Computed values

CoTlF6 (space group No. 148), Pb(Tl), site fraction 1/4 by WC (remark: doubtful: the run may have ended in a false, metastable or unconverged electronic or spin state) → density of states within about 0.4 eV of the Fermi level 0.369 states/eV per atom, spin polarisation near the Fermi level -83.32 %, net spin moment of the cell 10.99 μB, largest spin moment on one atom 2.899 μB
A15 Mo3Si (space group Pm-3n), Nb substituting for Si, 1 in 8 by r²SCAN+D3(BJ) → substitution energy 2.3 eV
GaIrBa2N (space group No. 123), Cs(Ba), site fraction 1/12 by r²SCAN → density of states within about 0.4 eV of the Fermi level 0.583 states/eV per atom
Ni2Y5As (space group No. 69), V(As)^×, supercell size: 32 atoms, reference: pure elements by PET-OMat-S (machine-learned potential) → defect formation energy 3.5 eV
Sr4SiGeO8 (space group No. 65) by AM05 → volume 13 Å³ per atom
In7N2PAs4 (space group No. 44), Sn(In) (site 1 of 7), doped with 14.3% tin by r²SCAN → lattice constant a 4.059 Å, lattice constant b 4.161 Å, lattice constant c 39.77 Å, mean distance from the doped site to its 2 nearest neighbours 2.248 Å, change in volume per atom 0.895 %
Au2In3Sb3P2 (space group No. 12) by GGA-PBEsol → energy of formation 0.0 eV per atom
AlIn3Sc4N8 (space group No. 25), C(N) (site 3 of 6), site fraction 1/16 by r²SCAN → substitution energy 3.9 eV